{"compound": "hexagonal GaN", "system": "As interstitial defect (Asᵢ), net charge +3 per defect, number density 1 x 10^20/cm^3, scattering by free charge carriers excluded", "method": "r2SCAN + T-matrix and Boltzmann transport", "remark": "this method missed its lab check on dopants that give free carriers; the defect's scattering is probably a little low", "mean phonon-defect scattering rate τ⁻¹ at a frequency of 1 THz [ns⁻¹]": 0.58, "mean phonon-defect scattering rate τ⁻¹ at a frequency of 1.5 THz [ns⁻¹]": 38, "mean phonon-defect scattering rate τ⁻¹ at a frequency of 2 THz [ns⁻¹]": 18, "mean phonon-defect scattering rate τ⁻¹ at a frequency of 3 THz [ns⁻¹]": 69, "mean phonon-defect scattering rate τ⁻¹ at a frequency of 4 THz [ns⁻¹]": 140, "mean phonon-defect scattering rate τ⁻¹ at a frequency of 6 THz [ns⁻¹]": 140}
{"compound": "MgO", "space_group": "Fm-3m", "system": "Sb on Mg's site, charge -1, no free-carrier scattering, 1e20 defects/cm³", "method": "HSE06 (partly with r2SCAN force constants) + T-matrix and Boltzmann transport", "remark": "the same calculation in r2SCAN missed its lab check on dopants that give free carriers; the defect's scattering is probably a little low", "mean phonon-defect scattering rate τ⁻¹ at a frequency of 2 THz [ns⁻¹]": 740, "mean phonon-defect scattering rate τ⁻¹ at a frequency of 3 THz [ns⁻¹]": 720, "mean phonon-defect scattering rate τ⁻¹ at a frequency of 4 THz [ns⁻¹]": 450, "mean phonon-defect scattering rate τ⁻¹ at a frequency of 6 THz [ns⁻¹]": 360, "mean phonon-defect scattering rate τ⁻¹ at a frequency of 8 THz [ns⁻¹]": 260, "mean phonon-defect scattering rate τ⁻¹ at a frequency of 12 THz [ns⁻¹]": 290}
{"compound": "zinc-blende AsGa", "space_group": "F-43m", "system": "Mn interstitial defect (Mnᵢ), charge state +2, 5 unpaired electrons, free-carrier scattering neglected, defect concentration 1 × 10²⁰ cm⁻³", "method": "HSE06 (partly with r2SCAN force constants) + T-matrix and Boltzmann transport", "remark": "the same calculation in r2SCAN missed its lab check on dopants that give free carriers; the defect's scattering is probably a little low; leaves out scattering by the defect's spin or reorientation", "mean phonon-defect scattering rate τ⁻¹ at a frequency of 0.5 THz [ns⁻¹]": 0.011, "mean phonon-defect scattering rate τ⁻¹ at a frequency of 1 THz [ns⁻¹]": 0.26, "mean phonon-defect scattering rate τ⁻¹ at a frequency of 1.5 THz [ns⁻¹]": 2.8, "mean phonon-defect scattering rate τ⁻¹ at a frequency of 2 THz [ns⁻¹]": 29, "mean phonon-defect scattering rate τ⁻¹ at a frequency of 3 THz [ns⁻¹]": 39, "mean phonon-defect scattering rate τ⁻¹ at a frequency of 4 THz [ns⁻¹]": 140}